Computed values

1. MgCu2GeTe4 in I-4: PET-OMat-S (machine-learned potential) C44 25.05 GPa, Poisson's ratio (Hill) 0.320, polycrystalline longitudinal sound velocity 3.654 km s⁻¹, vt (polycrystal) 1.881 km s⁻¹, ΘD (elastic) 203.6 K
2. ScInAl2N4 in P3m1: PET-MAD-S 1.6 (machine-learned potential) C44 65.64 GPa, Poisson's ratio (Hill) 0.307, polycrystalline longitudinal sound velocity 7.853 km s⁻¹, vt (polycrystal) 4.142 km s⁻¹, ΘD (elastic) 591.9 K
3. YScN2 in P4/mmm: PET-MAD-S 1.6 (machine-learned potential) C44 138.3 GPa, Poisson's ratio (Hill) 0.172, polycrystalline longitudinal sound velocity 8.186 km s⁻¹, vt (polycrystal) 5.152 km s⁻¹, ΘD (elastic) 715.5 K
4. fcc Cu: r2SCAN C44 90.21 GPa, Poisson's ratio (Hill) 0.344, polycrystalline longitudinal sound velocity 5.109 km s⁻¹, vt (polycrystal) 2.491 km s⁻¹, ΘD (elastic) 368.4 K [experiment: C44 = 75.3 GPa (fcc, single crystal, 298 K), Poisson's ratio = 0.34 (isotropic), longitudinal speed of sound = 4700 m/s (mean value), transverse speed of sound = 2325 m/s (293 K), Debye temperature = 343 K (calorimetric, low temperature)]
5. Ga5PAs4 in R3m: GFN1-xTB (tight binding) C44 27.91 GPa, Poisson's ratio (Hill) 0.274, HV (empirical estimate) 4.726 GPa, polycrystalline longitudinal sound velocity 4.594 km s⁻¹, vt (polycrystal) 2.564 km s⁻¹, ΘD (elastic) 295.9 K
6. LaAgLi in P-6m2: PET-OMat-S (machine-learned potential) C44 14.88 GPa, Poisson's ratio (Hill) 0.377, polycrystalline longitudinal sound velocity 2.964 km s⁻¹, vt (polycrystal) 1.319 km s⁻¹, ΘD (elastic) 151.9 K
7. Li2AgIn in Fm-3m: r2SCAN C44 40.69 GPa, Poisson's ratio (Hill) 0.294
8. NiGaAs in F-43m: LDA C44 41.52 GPa, Poisson's ratio (Hill) 0.374, polycrystalline longitudinal sound velocity 4.873 km s⁻¹, vt (polycrystal) 2.186 km s⁻¹, ΘD (elastic) 299.6 K
9. LaSi2TaO8 in I-4: MACE-MPA-0 (machine-learned potential) C44 12.54 GPa, Poisson's ratio (Hill) 0.393
10. Sr2ZrPbO6 in P4/mmm: SevenNet-l3i5 (machine-learned potential) C44 58.60 GPa
11. ScBiAl2O6 in P4/mmm: MACE-MPA-0 (machine-learned potential) C44 108.4 GPa, Poisson's ratio (Hill) 0.272, polycrystalline longitudinal sound velocity 7.177 km s⁻¹, vt (polycrystal) 4.013 km s⁻¹, ΘD (elastic) 610.0 K
12. MnFe2CoNi8 in P4mm: PET-OMat-S (machine-learned potential) C44 133.0 GPa, Poisson's ratio (Hill) 0.270, polycrystalline longitudinal sound velocity 5.839 km s⁻¹, vt (polycrystal) 3.279 km s⁻¹, ΘD (elastic) 487.1 K